r2SCAN run on lithium barium phosphate in P31c finished: average QTAIM atomic volume of Li = 2.9 Å3, average QTAIM atomic volume of Ba = 25.1 Å3, average QTAIM atomic volume of P = 2.8 Å3, average QTAIM atomic volume of O = 16.6 Å3
r2SCAN run on KBeAcF6 in P2_1/m finished: E above hull = 35 meV/atom, cohesion energy = 5.37 eV atom⁻¹, ρ = 4.69 g/cm³, DFT+SOC formation energy = -3.877 eV atom⁻¹
r2SCAN run on La4Au3O4Cl in Amm2 finished: energy separation ΔE to the next valence band = 0.98 eV
r2SCAN+U shifted to the HSE06 gap run on Tl2SrUF8 in Pmmm finished: photon energy at which the direct absorption coefficient reaches 1 μm⁻¹ = 4.86 eV, calculated energy difference ΔE (absorption onset minus band gap) = 1.33 eV, photon energy at which the direct absorption coefficient reaches 10 μm⁻¹ = 6.11 eV, absorption coefficient at 589 nm from direct transitions = 0.00 per μm, maximum theoretical PV efficiency for a 0.5-micrometer-thick absorber (direct absorption only) = 0.0 %
r2SCAN run on Ti4MnBi2 in I4/mcm finished: cell volume per atom = 20.0 Å^3/atom
r2SCAN run on CaIrZnGa in Amm2 finished: density of states at the Fermi level with spin-orbit coupling = 0.39 per eV per atom
r2SCAN run on RaYb2F8 in C2/m finished: magnitude of m_s(Yb) with SOC = 0.89 μB, total spin moment (SOC included) = 1.84 μB per formula unit
r2SCAN run on Pt3Cu2Au in Fddd finished: volume-normalized absorption cross section of a small nanosphere in water (400–700 nm) = 16 μm²/μm³, volume-normalized absorption cross section of a small nanosphere in water (700–1350 nm) = 2.9 μm²/μm³
r2SCAN+rVV10 run on InGe6Se8 in R-3 finished: nearest-neighbour Ge–Se distance = 2.50 Å, nearest-neighbour In–Se distance = 2.76 Å
r2SCAN shifted to the HSE06 gap run on BiAlV2O8 in P-3m1 finished: photon energy at which the direct absorption coefficient reaches 1 μm⁻¹ = 4.09 eV, calculated energy difference ΔE (absorption onset minus band gap) = 0.18 eV, photon energy at which the direct absorption coefficient reaches 10 μm⁻¹ = 4.37 eV, absorption coefficient at 589 nm from direct transitions = 0.00 per μm, maximum theoretical PV efficiency for a 0.5-micrometer-thick absorber (direct absorption only) = 0.0 %
r2SCAN run on La2Pt3AuAs4 in P-4m2 finished: lightness in the CIE L*a*b* color space = 74, redness (a*) = -3, colour coordinate b* = -1, chroma C* = 3
r2SCAN run on NbZn2In in P4/mmm (remark: metallic, and in good metals electrons carry most of the heat) finished: Pugh's ductility index (B/G) = 1.63, longitudinal acoustic velocity = 5.19 km/s, shear sound velocity = 3.01 km/s, Debye-averaged speed of sound = 3.34 km/s, Debye temperature T_D = 390 K, minimum lattice thermal conductivity = 0.96 W/mK
r2SCAN+rVV10 run on Sr2MgP2 in Cmc21 finished: shear modulus = 31.4 GPa, Young's modulus E = 77.6 GPa, Poisson's ratio = 0.23, ρ = 3.26 g/cm³, bulk modulus B = 48.2 GPa, universal anisotropy index A^U = 0.34
r2SCAN run on Ti2VAuC in P4/mmm finished: bare conduction-electron plasma energy E_p = 2.70 eV, position of the lowest plasmon resonance = 10.80 eV, absorptance averaged over the solar spectrum in the opaque limit = 47 %, VLT (10 nm film) = 19 %, avg. Im ε_inter for λ from 800 to 2500 nm = 25
r2SCAN+U shifted to the HSE06 gap run on CsCeZn2Br8 in R-3 finished: long-wavelength index of refraction = 1.74, high-frequency dielectric constant ε_∞ = 3.03, optical constant n at 589 nm = 1.77, long-wavelength birefringence = 0.013, 589 nm birefringence = 0.015, Abbe number (ν_d) = 40
r2SCAN run on Sc2TiNi2 in P4/mbm finished: interband part of Im ε(ω) at a photon energy of 3 eV = 15, interband part of Im ε(ω) at a photon energy of 5 eV = 6.1